DFT (LDA) gives Li-site Be (site 2 of 2) in hexagonal LiO (1 in 16) a cell spin magnetic moment of 1 Bohr magnetons and a largest atomic spin magnetic moment of 0.319 Bohr magnetons. DFT-HSE06 gives Mg2Zn5S6Se [R3m] a calculated widest band gap in the vicinity of the Fermi level of 2.930 eV and a calculated HOMO-LUMO energy gap ΔEHL of 2.930 eV.